Hf<sub>4</sub>Ta<sub>3</sub>MoGe<sub>4</sub> (Pm) by MACE-MPA-0 (machine-learned potential) -> G<sub>VRH</sub> 91.62 GPa, Hill-averaged Young's modulus 235.2 GPa, Γ-point frequency of the computational cell's topmost phonon branch 244.2 cm-1, alloy formation enthalpy from the Pnma parent compounds HfMoGe and HfTaGe -4.836 meV per atom, ν<sub>VRH</sub> 0.283, polycrystalline longitudinal sound velocity 4.869 km/s
Zn<sub>2</sub>SnS<sub>4</sub> (P-42m) by PET-MAD-S 1.6 (machine-learned potential) -> G<sub>VRH</sub> 27.14 GPa, Hill-averaged Young's modulus 68.82 GPa, elastic modulus C<sub>11</sub> 69.75 GPa, elastic modulus C<sub>12</sub> 33.52 GPa, elastic modulus C<sub>13</sub> 41.86 GPa, elastic modulus C<sub>33</sub> 72.42 GPa
NaAg<sub>3</sub>ZrSe<sub>3</sub>S (R3m) by MACE-MPA-0 (machine-learned potential) -> G<sub>VRH</sub> 10.02 GPa, Hill-averaged Young's modulus 27.09 GPa, Γ-point frequency of the computational cell's topmost phonon branch 339.9 cm-1, alloy formation enthalpy from the P-43m parent compounds NaAg<sub>3</sub>ZrSe<sub>4</sub> and NaAg<sub>3</sub>ZrS<sub>4</sub> -1.607 meV per atom, ν<sub>VRH</sub> 0.351, polycrystalline longitudinal sound velocity 3.056 km/s
Ta<sub>3</sub>NbRu<sub>12</sub> (Im-3m) by PET-MAD-S 1.6 (machine-learned potential) -> G<sub>VRH</sub> 84.90 GPa, Hill-averaged Young's modulus 227.9 GPa, Γ-point frequency of the computational cell's topmost phonon branch 213.7 cm-1, alloy formation enthalpy from the Pm-3m parent compounds NbRu<sub>3</sub> and TaRu<sub>3</sub> -1.520 meV per atom, ν<sub>VRH</sub> 0.342, polycrystalline longitudinal sound velocity 5.184 km/s
In<sub>3</sub>AlSbAs<sub>3</sub> (Amm2) by PET-OMAD-S (machine-learned potential) -> G<sub>VRH</sub> 25.24 GPa, Hill-averaged Young's modulus 65.31 GPa, Γ-point frequency of the computational cell's topmost phonon branch 326.4 cm-1, alloy formation enthalpy from the Amm2 parent compounds In<sub>3</sub>AlSb<sub>4</sub> and In<sub>3</sub>AlAs<sub>4</sub> 7.168 meV per atom, ν<sub>VRH</sub> 0.294, empirically estimated Vickers hardness 3.811 GPa
B<sub>8</sub>N<sub>3</sub>P<sub>4</sub>As (Pmm2) by GGA-PBEsol -> G<sub>VRH</sub> 171.0 GPa, Hill-averaged Young's modulus 401.0 GPa, ν<sub>VRH</sub> 0.173, empirically estimated Vickers hardness 25.82 GPa
Co<sub>2</sub>Ni<sub>2</sub>Cu<sub>3</sub> (R-3m) by EAM (force field) -> G<sub>VRH</sub> 64.56 GPa, Hill-averaged Young's modulus 169.2 GPa, elastic modulus C<sub>11</sub> 267.8 GPa, elastic modulus C<sub>12</sub> 108.7 GPa, elastic modulus C<sub>13</sub> 81.12 GPa, elastic modulus C<sub>33</sub> 265.3 GPa
Al<sub>5</sub>P<sub>4</sub>Sb (Imm2) by GFN1-xTB (tight binding) -> G<sub>VRH</sub> 34.14 GPa, Hill-averaged Young's modulus 88.32 GPa, Γ-point frequency of the computational cell's topmost phonon branch 430.8 cm-1, ν<sub>VRH</sub> 0.293, empirically estimated Vickers hardness 5.156 GPa, polycrystalline longitudinal sound velocity 6.367 km/s
Fe<sub>2</sub>CoNi<sub>5</sub> (Cmmm) by MEAM (force field) -> G<sub>VRH</sub> 92.24 GPa, Hill-averaged Young's modulus 238.5 GPa, Γ-point frequency of the computational cell's topmost phonon branch 305.9 cm-1, alloy formation enthalpy from the Cmmm parent compounds Co<sub>3</sub>Ni<sub>5</sub> and Fe<sub>3</sub>Ni<sub>5</sub> -35.77 meV per atom, ν<sub>VRH</sub> 0.293, polycrystalline longitudinal sound velocity 6.061 km/s
MgHgPb<sub>2</sub>P<sub>4</sub> (I-4) by PET-OMAD-S+D3(BJ) (machine-learned potential) -> G<sub>VRH</sub> 20.65 GPa, Hill-averaged Young's modulus 55.36 GPa, elastic modulus C<sub>11</sub> 73.68 GPa, elastic modulus C<sub>12</sub> 50.68 GPa, elastic modulus C<sub>13</sub> 49.09 GPa, elastic modulus C<sub>33</sub> 75.59 GPa
Ba2NiPd3P8 (P-4m2) by PET-OMat-S (machine-learned potential) -> G<sub>VRH</sub> 34.48 GPa, Hill-averaged Young's modulus 91.92 GPa, Γ-point frequency of the computational cell's topmost phonon branch 451.0 cm-1, alloy formation enthalpy from the I4/mmm parent compounds BaPd<sub>2</sub>P<sub>4</sub> and BaNi<sub>2</sub>P<sub>4</sub> 4.557 meV per atom, ν<sub>VRH</sub> 0.333, polycrystalline longitudinal sound velocity 5.028 km/s
Hg2Zn3Te5 (Cm) by SevenNet-l3i5 (machine-learned potential) -> G<sub>VRH</sub> 15.78 GPa, Hill-averaged Young's modulus 41.77 GPa, ν<sub>VRH</sub> 0.324, polycrystalline longitudinal sound velocity 3.086 km/s, aggregate shear-wave velocity V<sub>S</sub> 1.576 km/s, Debye temperature Θ<sub>D</sub> from the average sound velocity 165.1 K
VMo<sub>3</sub> (Fm-3m) by PET-OMat-S (machine-learned potential) -> G<sub>VRH</sub> 92.31 GPa, Hill-averaged Young's modulus 245.1 GPa, elastic modulus C<sub>11</sub> 407.4 GPa, elastic modulus C<sub>12</sub> 151.3 GPa, elastic modulus C<sub>44</sub> 73.99 GPa, ν<sub>VRH</sub> 0.327
La<sub>2</sub>Pd<sub>5</sub>PtGa (Cm) by MACE-MPA-0 (machine-learned potential) -> G<sub>VRH</sub> 33.51 GPa, Hill-averaged Young's modulus 90.85 GPa, Γ-point frequency of the computational cell's topmost phonon branch 241.4 cm-1, alloy formation enthalpy from the C2/m parent compounds La<sub>2</sub>Pt<sub>6</sub>Ga and La<sub>2</sub>Pd<sub>6</sub>Ga -5.385 meV per atom, ν<sub>VRH</sub> 0.355, polycrystalline longitudinal sound velocity 3.837 km/s
Y8P4TeSe3 (Imm2) by PET-MAD-S 1.6 (machine-learned potential) -> G<sub>VRH</sub> 44.14 GPa, Hill-averaged Young's modulus 108.7 GPa, Γ-point frequency of the computational cell's topmost phonon branch 305.3 cm-1, alloy formation enthalpy from the P63/mmc parent compounds Y<sub>2</sub>PTe and Y<sub>2</sub>PSe 6.860 meV per atom, ν<sub>VRH</sub> 0.231, polycrystalline longitudinal sound velocity 4.980 km/s
MgPbSe2 (R3m) by MACE-MPA-0 (machine-learned potential) -> G<sub>VRH</sub> 23.07 GPa, Hill-averaged Young's modulus 59.89 GPa, elastic modulus C<sub>11</sub> 73.71 GPa, elastic modulus C<sub>12</sub> 39.20 GPa, elastic modulus C<sub>13</sub> 29.27 GPa, elastic modulus C<sub>33</sub> 103.8 GPa
MnPdCo<sub>5</sub>Ni (Amm2) by PET-OMat-S (machine-learned potential) -> G<sub>VRH</sub> 69.47 GPa, Hill-averaged Young's modulus 177.8 GPa, Γ-point frequency of the computational cell's topmost phonon branch 271.1 cm-1, alloy formation enthalpy from the P-6m2 parent compounds MnPdNi<sub>6</sub> and MnPdCo<sub>6</sub> 2.300 meV per atom, ν<sub>VRH</sub> 0.280, polycrystalline longitudinal sound velocity 4.989 km/s
Ag3Cu (P4/nmm) by EAM (force field) -> G<sub>VRH</sub> 33.23 GPa, Hill-averaged Young's modulus 90.89 GPa, elastic modulus C<sub>11</sub> 167.3 GPa, elastic modulus C<sub>12</sub> 71.90 GPa, elastic modulus C<sub>13</sub> 105.3 GPa, elastic modulus C<sub>33</sub> 131.4 GPa
Li<sub>3</sub>NbO<sub>4</sub> (Pmn2<sub>1</sub>) by SevenNet-l3i5 (machine-learned potential) -> G<sub>VRH</sub> 27.62 GPa, Hill-averaged Young's modulus 71.48 GPa, ν<sub>VRH</sub> 0.294, polycrystalline longitudinal sound velocity 5.491 km/s, aggregate shear-wave velocity V<sub>S</sub> 2.967 km/s, Debye temperature Θ<sub>D</sub> from the average sound velocity 433.6 K
Ca<sub>2</sub>Zn<sub>7</sub>Cu<sub>5</sub>Ge<sub>4</sub> (Fmm2) by PET-OMat-S (machine-learned potential) -> G<sub>VRH</sub> 31.22 GPa, Hill-averaged Young's modulus 81.82 GPa, Γ-point frequency of the computational cell's topmost phonon branch 236.5 cm-1, alloy formation enthalpy from the P4/mmm parent compounds CaCu<sub>6</sub>Ge<sub>2</sub> and CaZn<sub>6</sub>Ge<sub>2</sub> -32.92 meV per atom, ν<sub>VRH</sub> 0.310, polycrystalline longitudinal sound velocity 4.199 km/s
V<sub>2</sub>WCr<sub>3</sub> (Cmmm) by MACE-MPA-0 (machine-learned potential) -> G<sub>VRH</sub> 110.3 GPa, Hill-averaged Young's modulus 293.9 GPa, ν<sub>VRH</sub> 0.332, polycrystalline longitudinal sound velocity 6.848 km/s, aggregate shear-wave velocity V<sub>S</sub> 3.434 km/s, Debye temperature Θ<sub>D</sub> from the average sound velocity 486.8 K
ZrTa<sub>2</sub>Al<sub>4</sub> (I4/mmm) by EAM (force field) -> G<sub>VRH</sub> 22.61 GPa, Hill-averaged Young's modulus 63.77 GPa, elastic modulus C<sub>11</sub> 128.7 GPa, elastic modulus C<sub>12</sub> 120.3 GPa, elastic modulus C<sub>13</sub> 93.11 GPa, elastic modulus C<sub>33</sub> 207.0 GPa
Ni<sub>3</sub>Cu<sub>2</sub>Al (P-3m1) by PET-OMat-S (machine-learned potential) -> G<sub>VRH</sub> 72.11 GPa, Hill-averaged Young's modulus 189.3 GPa, elastic modulus C<sub>11</sub> 293.4 GPa, elastic modulus C<sub>12</sub> 120.2 GPa, elastic modulus C<sub>13</sub> 95.52 GPa, elastic modulus C<sub>33</sub> 306.5 GPa
Ga<sub>2</sub>SiS (I-42d) by PET-OMat-S (machine-learned potential) -> G<sub>VRH</sub> 37.72 GPa, Hill-averaged Young's modulus 93.50 GPa, elastic modulus C<sub>11</sub> 93.17 GPa, elastic modulus C<sub>12</sub> 44.22 GPa, elastic modulus C<sub>13</sub> 40.85 GPa, elastic modulus C<sub>33</sub> 99.98 GPa